We ran SCAN+rVV10 on NbW₂Mo (F4̄3m, No. 216) and found that its average electron speed at the Fermi level is 7.716 10⁵ m/s.